{"formula": "CoAgInSb", "sg": "No. 10", "xc": "SevenNet-0 (machine-learned potential)", "incompressibility [GPa]": 79}